Computed values

At the DFT-r2SCAN level, Mg2RhPt3Si4 (space group P-4m2) shows an interband part of Im ε(ω) at a photon energy of 3 eV of 9.3 and an interband part of Im ε(ω) at a photon energy of 5 eV of 6.8. According to DFT-r2SCAN, Rb2Re3S6 (space group C2/c) has a formation enthalpy of -0.9 eV atom⁻¹. According to DFT-r2SCAN, Ba2Pd6SnAs (space group R-3m) has an ε_1 at 633 nm of 1.5 and an ε_2 at 633 nm of 15. According to DFT-r2SCAN, TiCrAs (space group P-62m) (remark: metallic, and in good metals electrons carry most of the heat) has a Pugh's ductility index (B/G) of 1.59, a v_l of 5.78 km/s, a v_t of 3.38 km/s, a Debye velocity of 3.74 km/s, a Debye temperature θ_D of 453 K and a lower limit of lattice thermal conductivity of 1.1 W/m-K. At the r2SCAN+rVV10 level, BaMnC (space group P4/nmm) shows an occupation n_5p per Ba atom of 6.0, a centroid of the occupied Ba 5p PDOS (E_F = 0) of -14.32 eV, an occupation n_3d per Mn atom of 5.7, a centroid of the occupied Mn 3d PDOS (E_F = 0) of -2.97 eV, an occupation n_2p per C atom of 3.6 and a centroid of the occupied C 2p PDOS (E_F = 0) of -3.99 eV. At the r2SCAN+rVV10 level, La4Bi2S9 (space group Pnma) shows a VB1–VB2 splitting of 0.00 eV. At the DFT-r2SCAN level, Nb2Mn3Ge (space group P63/mmc) shows an elastic stiffness constant C11 of 260 GPa, an elastic stiffness constant C12 of 49.1 GPa, an elastic stiffness constant C13 of 61.6 GPa, an elastic stiffness constant C33 of 290 GPa and an elastic stiffness constant C44 of 94.6 GPa. At the DFT-r2SCAN level, BaGeN (space group C2/m) shows an electronic density of states at the Fermi level N(E_F) of 0.13 per eV per atom. According to r2SCAN+rVV10, Ca5Bi3 (space group P63/mcm) has a main component V_zz of the EFG tensor at Bi of 12.7 ×10²¹ V/m², an electric field gradient asymmetry η at the bismuth nucleus of 0.64, a magnitude of C_Q(Bi) of 129 MHz and a maximum bismuth nuclear quadrupole resonance (NQR) frequency of 20.8 MHz. At the DFT-r2SCAN level, Sc8SiTe4Se3 (space group R-3m) shows a reflectance at a wavelength of 450 nm of 26 %, a reflectance at a wavelength of 550 nm of 33 %, a reflectance at a wavelength of 633 nm of 32 % and a reflectance at a wavelength of 650 nm of 33 %. According to DFT-r2SCAN, Y3FePt12 (space group P4/mmm) has an electronic density of states at the Fermi level N(E_F) of 0.65 per eV per atom. According to r2SCAN+rVV10, Ba2AuTe2F2 (space group P-4m2) has a C_abs/V of a small sphere in water (400–700 nm) of 4.8 μm²/μm³ and a C_abs/V of a small sphere in water (700–1350 nm) of 8.1 μm²/μm³. According to DFT-r2SCAN, YPtCuGe2 (space group I-4m2) has a K_0 of 126 GPa. According to DFT-r2SCAN, CaMnOSe (space group Cmc21) has an electron band mass of 0.73 m0. According to r2SCAN+rVV10, the 119Sn Mössbauer effect in tin(II) tetrafluoroborate (Sn(BF4)2) (space group C2/m) has a Sn Mössbauer shift δ (w.r.t. CaSnO3 or SnO2) of 4.81 mm/s, an electric quadrupole splitting at the tin nucleus of 0.47 mm/s, a main component V_zz of the EFG tensor at Sn of -5.57 ×10²¹ V/m² and an electric field gradient asymmetry η at the tin nucleus of 0.38. At the DFT-r2SCAN level, Ca5YAu6 (space group Immm) shows an interband part of Im ε(ω) at a photon energy of 0.5 eV of 54, an interband part of Im ε(ω) at a photon energy of 0.75 eV of 15, an interband part of Im ε(ω) at a photon energy of 1 eV of 7.3, an interband part of Im ε(ω) at a photon energy of 1.25 eV of 5.0, an interband part of Im ε(ω) at a photon energy of 1.5 eV of 4.1 and an interband part of Im ε(ω) at a photon energy of 2 eV of 3.1.